DFT results

compound & symmetry & system & functional & remark & result \\
\hline
zirconium disilicide & Cmcm, orthorhombic & Zr-rich by 0.2 at.% & RPBE + transition-state theory with r²SCAN vibrations & the same calculation in r2SCAN missed its lab check on diffusion in compounds; a lower path may exist & E$_{a}$(D$_{f}$.u., ∥ b, 300 °C) for net transport of whole formula units, non-tracer 2.21 eV; log10 of the mass-transport (not tracer) diffusion coefficient of whole formula units in cm²/s at 100 °C along the b axis -37.9; log10 of the mass-transport (not tracer) diffusion coefficient of whole formula units in cm²/s at 300 °C along the b axis -27.4; log10 of the mass-transport (not tracer) diffusion coefficient of whole formula units in cm²/s at 400 °C along the b axis -24.5 \\
cyclo[CH2CH2CH2CH2CH2] adsorbed on Mo(110) & - & - & rev-vdW-DF2 & - & longest intra-adsorbate C-C bond length 1.55 Å \\
gallium phosphide & F-43m, cubic & C substituting for P at the (110) antiphase boundary, after a lateral shift from the ideal structure, charge state -1 & r²SCAN (VASP) & not checked against measurements; the reference site may not be converged & ΔE$_{seg}$ (site adjacent to the fault plane, nearest position, negative = segregation favored) -0.051 eV; E$_{seg}$ at the most stable site near the fault, negative for binding -0.079 eV \\
a-InGaZnO$_{4}$ with OH coverage of 6.9 nm⁻² & - & C atom (bonded to 2 F, and to O and Ga of the surface) of intact adsorbed CF2, at a coverage of 0.86/nm² & r²SCAN+rVV10 & one small patch, and a learned potential made the glass; the surface is metastable, as it has a lower form; a bond of the surface opens & shortest C–F bond length 1.38 Å; longest C–F bond length 1.40 Å; bond length between adsorbate C and surface O 1.38 Å; bond length between adsorbate C and surface Ga 2.01 Å; vertical position with respect to the top non-H surface atom prior to adsorption 0.4 Å \\
bare TiN(100) & - & reaction [C2H5S]* + Ru(tmm)(CO)3 → [C2H5S]Ru(tmm)(CO)2* + CO (Ru(tmm)(CO)3 = tricarbonyl(trimethylenemethane)ruthenium) at a full inhibitor layer of ethanethiol (bound by EtSH → C2H5S* + ½ H2; 5.0 per nm²), 1.78 nm² cell & rev-vdW-DF2//r²SCAN+rVV10 & not checked against measurements; an unconfirmed saddle; other bonds change too & transition-state energy relative to the separated reactants 1.87 eV \\
α-cristobalite SiO2(101) with 4.9 single silanols per nm² & - & C atom (in C10H26HfN3; bonded to 2 H, N and C; one of 5 alike) of the adsorbed product of the step O-Hf(NEt2)3* → O-Hf(NHEt)(NEt2)2* + CH2=CH2 (earlier: Hf(NEt2)4 binds at O-H and loses NEt2 as HNEt2), coverage 0.61 per nm² & r²SCAN on r²SCAN+rVV10 geometries & the product may have lower forms & ground-state Bader charge of C 0.43 e; q$_{Bader}$(C) with the core hole (hole charge included) -0.73 e; number of electrons gained by the adsorbate on core-hole formation from Bader analysis, which overestimates the charge transfer 0.09; full span of initial-state C 1s XPS shifts within the set of like atoms (highest − lowest) 0.42 eV \\
hydroxylated m-ZrO$_{2}$(-111) with 4.5 bridging OH/nm² & - & reaction O-H* + Ru(tmm)(CO)3 → O-Ru(CO)3(tmm·H)* (Ru(tmm)(CO)3 = tricarbonyl(trimethylenemethane)ruthenium) at a full inhibitor layer of aniline (bound by aniline + OH* → C6H6N* + H2O; 2.3 per nm²), less one molecule per cell,, surface cell area 1.33 nm², p = 10 Pa & transition-state theory on optB88-vdW//r²SCAN+rVV10 & not checked against measurements; other bonds change too; with estimated vibrations & log10 k$_{fwd}$ (k$_{fwd}$ in s⁻¹, adsorbed reactant) at 250 °C 0.4 \\
0.50 ML O/W(110) in the (2×1) phase (3-fold hollow sites) & - & H2 adsorbed, surface cell area 1.13 nm², p = 10 Pa & transition-state theory on r²SCAN+rVV10 & not checked against measurements & log10 θ$_{eq}$ of the intact molecule at 250 °C, neglecting reactions -6.5 \\
tetragonal (P42/nmc) ZrO2 with Y on 6.25% of the cation sites and Ta on 6.25% of the cation sites & - & clamped to the polar phase's (001) plane at 0% biaxial strain, in its own lowest orientation, one quasi-random Zr28Y2Ta2O64 cell & HSE06 on r²SCAN+rVV10 geometries & not checked against measurements & highest occupied level relative to that of the polar Pca2_1 film, aligned at the anions -0.16 eV; conduction band minimum relative to that of the polar Pca21 film (aligned at the anions) 0.13 eV \\
Ti-substituted Rh(110) (one host atom replaced in the top layer) & - & - & BEEF-vdW on rescaled rev-vdW-DF2 geometries & the same calculation in rev-vdW-DF2 missed its lab check on pure metals & Ti-for-Rh substitution energy vs. solid titanium and rhodium -2.27 eV; E$_{segr}$ from a like site at 5.2 Å depth to this site (negative if exothermic) 0.19 eV \\
gold & Fm-3m, cubic & isolated [111] wire in vacuum, 0.77 nm in diameter,, 19 atoms per unit cell, T = 300 K, transport along the wire axis & RPBE on rescaled r²SCAN geometries & not checked against measurements; partly reconstructed from the ideal cut & conductance in the ballistic limit 3.91 G₀; ballistic conductance normalised to cross-sectional area 0.626 ×10¹⁵ S/m²; bulk-normalized ballistic conductance per area 0.766; σ/σ$_{bulk}$ (same constant τ) 0.503 \\
decomposition of surface-bound CCHCHC to 2 surface-bound CHC fragments on the Ni(111) facet & - & - & harmonic transition-state theory on rev-vdW-DF2 & this method missed its lab check on barriers & log10(k$_{f}$/s⁻¹) at 200 °C -0.5; log10(k$_{f}$/s⁻¹) at 300 °C 2.0; log10(k$_{f}$/s⁻¹) at 400 °C 3.8; log₁₀(k_−1/s⁻¹), reverse step, per site with θ = 1 for each reacting adsorbate, T = 300 °C 3.2 \\